With transition-state theory on r2SCAN+rVV10, we obtain for the reaction Hhfac → C5HF6O2* + H* (by C-H scission; Hhfac = hexafluoroacetylacetone (enol)) on bare (0001) face of ruthenium (lateral cell area 1.01 nm², under 10 Pa of gas) (remark: this method missed its lab check on sticking probabilities) an Arrhenius activation energy of the surface reaction starting from the adsorbed state at 250 °C of 0.66 eV, a log10(A / s⁻¹) for the reaction from the adsorbed state at 250 °C of 13.9, a log10 of the rate constant from the adsorbed state in s⁻¹ at 250 °C of 7.5, a log10 kr (reverse reaction, kr in s⁻¹) at 250 °C of 6.6 and a log10 of the reactive sticking probability at 250 °C of 0.0.